Computed values

Crystal  Symmetry  System  Functional  Remark  Result
Ge2SnTe4  C2/m  -  MS-B86bl  doubtful: it includes the strain energy of another functional's geometry  ΔHf -0.08 eV per atom
CdMgZn3O5  No. 1  -  HSE  -  cell volume per atom 12.8 Å³/atom
CoRh  No. 62  at the lattice parameters of CoNi  OFR2  -  magnetic moment 0.80 μB per atom
CoAg  No. 166  pressurized to 6 GPa  LDA  -  orbital contribution to the magnetic moment of the most magnetic element 0.087 Bohr magnetons